Simulation summary

Calculations on KBaSb (P63/mmc) with PBEsol+D3 yield a calculated min. direct gap of 0.363 eV. With DD-r²SCANH, we obtain for Al₃Ga₃S₆TeSe₂ (Cm) a calculated bandgap energy of 1.98 eV.